Calculations on BaPtAl in P6̄m2 with DFT-PBE (remark: doubtful: it includes the strain energy of another functional's geometry) yield an E_form of -0.7 eV/atom.

With PET-OMAD-S (machine-learned potential), we obtain for Nb₆GaSb in P4̄m2 ((2,2) superlattice) an E_form of -0.3 eV/atom.

Calculations on Al2NP in P3m1 with DFT (LDA) (remark: doubtful: it includes the strain energy of another functional's geometry) yield an E_form of -0.9 eV/atom.

With SevenNet-l3i5 (machine-learned potential), we obtain for CuCo₂Ge₂ in Pmma an E_form of -0.2 eV/atom.

With DFT-PBE, we obtain for Ti₂CuRuNi₂Al₂ in P4mm ((2,2) superlattice) an E_form of -0.5 eV/atom.

With DFT-PBE, we obtain for ordered Cs₀.₅Rb₀.₅O in Pmmm ((2,2) superlattice) (remark: doubtful: it includes the strain energy of another functional's geometry) an E_form of -0.9 eV/atom.

With MACE-MPA-0 (machine-learned potential), we obtain for ordered Cd₀.₅Mg₀.₅S₀.₅Se₀.₅ in P3m1 an E_form of -1.0 eV/atom.

Calculations on antiperovskite Li₃OBr in Pm3̄m with DFT-r2SCAN yield an E_form of -1.9 eV/atom.

Calculations on silver subfluoride (Ag2F) in P-3m1 with AM05 yield an E_form of -0.7 eV/atom. Measurements on it find a formation enthalpy of -211 kJ/mol (298.15 K).

Calculations on HfTiN in Pmn2₁ with DFT-PBE yield an E_form of -1.2 eV/atom.

Calculations on a freestanding sheet of ZrS₂ with PET-MAD-S 1.6+D3(BJ) (machine-learned potential) yield an E_form of -1.8 eV/atom.

With DFT-PBEsol, we obtain for tetragonal HfH₂ an E_form of -0.6 eV/atom. Experiment gives HfH2 (I4/mmm) a formation enthalpy of -133 kJ/mol, or -0.459 eV/atom (298 K).

With SevenNet-0 (machine-learned potential), we obtain for Sc2AlGaN4 in P4/mmm (3 + 3 superlattice) an E_form of -1.2 eV/atom.

Calculations on ordered ZnTe₀.₅S₀.₅ in Cm with SevenNet-l3i5 (machine-learned potential) yield an E_form of -0.6 eV/atom.

Calculations on a freestanding sheet of Ce₂TeI₂ with PBE+D3(BJ) yield an E_form of -1.4 eV/atom.

With DFT-r2SCAN, we obtain for a sheet of BeSiCS (remark: doubtful: it includes the strain energy of another functional's geometry) an E_form of 0.1 eV/atom.